Simulation summary

1. hafnium orthosilicate in I4_1/amd, Si–H defect pair (Si_Hf–H_i), charge +1, C1 symmetry, local vibrational mode: the highest of 3, mainly a stretch of O-H: r²SCAN (remark: rough, as the stretch pulls hard on its neighbours) isotope shift of the harmonic wavenumber (D in place of the defect's H) -846.0 cm-1, harmonic H/D wavenumber ratio (D in place of the defect's H) 1.370, isotope shift of the harmonic wavenumber (¹⁸O in place of ¹⁶O at an O 1.00 Å from the defect's H) -10.7 cm-1
2. aqueous-phase Si–O bond scission in the SiO2 cluster model SiF3-OSi(OH)3 by HF in the presence of H3PO4, with 3 extra water molecules treated explicitly, 1 mol L⁻¹ preassembled etchant, via an associative pathway: ωB97M-V/SMD//B3LYP-D4 (remark: this method missed its lab check) Gibbs energy of the fourth intermediate relative to the separated reactants (adduct, 25 °C) 23.2 kJ/mol, Gibbs energy of the fifth transition state relative to the separated reactants (Si-O breaks, 25 °C) 28.7 kJ/mol, Gibbs energy of the product complex relative to the separated reactants (25 °C) 15.4 kJ/mol
3. Σ3 (112)[1-10] symmetric tilt CSL boundary in CsCl-type IrAl with Ir substituted by S, one solute per 0.88 nm² of GB, occupying the most loosely packed Ir site: r²SCAN (remark: not checked against measurements) segregation energy from a substitutional site in bulk IrAl (negative if bound) -0.82 eV
4. Br atom transfer from adsorbed CH3Br to the Si-terminated TaSi2(10-12) surface, leaving CH3*: r2SCAN+rVV10//rev-vdW-DF2 (remark: the same calculation in rev-vdW-DF2 missed its lab check) activation barrier from the adsorbed reactant 0.95 eV, energy of the transition state relative to the gas-phase reactant 0.47 eV
5. Cp adsorbed on Mo(110) precovered with 10.7 O per nm², 1.12 nm² cell: optB88-vdW//rev-vdW-DF2 (remark: the same calculation in rev-vdW-DF2 missed its lab check on clean surfaces; the layer has a lower arrangement that the search missed) formation energy (against CH4(g) and H2(g)) 4.27 eV, change in adsorption energy from the clean surface (positive if weaker) 0.64 eV
6. HCOOH adsorbed on amorphous InGaZnO4 with 6.9 OH per nm², coverage 0.86 per nm², intact: r2SCAN+rVV10 (remark: not checked against measurements; one small patch, and a learned potential made the glass; the surface is metastable, as it has a lower form) adsorption energy (negative if bound) -1.24 eV
7. anatase TiO2:Sc (2 Sc replacing Ti, 1 O vacancy, 8-formula-unit cell), stress-free P1 cell, most stable atomic arrangement found, axes from the ideal anatase lattice (a ≤ b), evaluated for a single domain at 0 K with strain clamped: r2SCAN+rVV10 with PBEsol's Born charges and ε∞ (remark: this method missed its lab check; the anatase cell is probably only metastable; the anatase cell is partly reconstructed) permittivity between fields of ±1 MV/cm (along b) 25.7, polarization induced by 1 MV/cm (along b, in the stiffer sense) 2.17 μC/cm², energy density stored at 1 MV/cm (along b, in the stiffer sense) 1.08 J/cm³, polarization induced by 1 MV/cm (along b, in the softer sense) 2.21 μC/cm², energy density stored at 1 MV/cm (along b, in the softer sense) 1.10 J/cm³
8. reaction Co(acac)* → Co(CH3C(O)CHC(CH2)O)* + H* on Al/Co-terminated CoAl(110), acac: acetylacetonate: RPBE//rev-vdW-DF2 (remark: this method puts whole depositions too far uphill; the program warned about an electronic state) reaction energy (each species adsorbed separately) -0.51 eV
9. amorphous multicomponent oxide with In, Ga and Zn cations in a mole ratio of 10:1:1, O atom (bonded to 4 In; 2.57 Å from the defect) at an O vacancy holding two H (charge 0; as two H on metals; the missing O was bonded to 2 In, 1 Ga and 1 Zn; nearest metals Ga at 2.2 Å, Zn at 2.2 Å, In at 2.2 Å, In at 2.3 Å and In at 3.6 Å): HSE06 on r2SCAN geometries (remark: such values missed their lab check; a learned potential made the glass) quadrupole coupling C_Q of ¹⁷O -3.46 MHz
10. the reaction CH2CH* → C2H2* + H* on Si-terminated Mo5Si3(110): rev-vdW-DF2 (remark: this method missed its lab check; the barrier may be too low, as DFT didn't follow the whole path) activation barrier from the adsorbed reactant 0.70 eV
11. amorphous multicomponent oxide with In, Ga and Zn cations in a mole ratio of 1:1:2, O atom (neighbours Ga at 1.86 Å (which has 4 O), In at 2.12 Å (5 O), In at 2.13 Å (5 O); 2.89 Å from the defect) at an O vacancy (charge +1; the missing O was bonded to 2 In and 2 Zn; nearest metals Zn at 1.8 Å, In at 2.2 Å, In at 2.5 Å, Zn at 2.6 Å and Ga at 3.3 Å): r²SCAN (remark: a learned potential made the glass; this form is never the stable one in HSE06) net s spin on the atom (in its PAW sphere) 0.009 electrons, net p spin on the atom (in its PAW sphere) 0.062 electrons
12. amorphous Ga2O3, H atom (of a hydroxyl; nearest O at 1.006 and 1.57 Å; its O has Ga at 2.00 Å (which has 6 O), Ga at 2.00 Å (5 O), Ga at 2.32 Å (5 O)) at interstitial H (charge +1; as a hydroxyl; nearest metals Ga at 2.4 Å, Ga at 2.5 Å, Ga at 2.6 Å, Ga at 2.6 Å and Ga at 2.7 Å): HSE06 on r2SCAN geometries (remark: such values missed their lab check, which had only other elements; a learned potential made the glass) quadrupole coupling C_Q of ²H 0.174 MHz, field-gradient asymmetry η 0.01